Simulation summary

Compound	Space group	Functional	Interband ε2 (3 eV)	Interband ε2 (5 eV)
Sr2Pd6SiB	R-3m	r2SCAN	9.3	4.6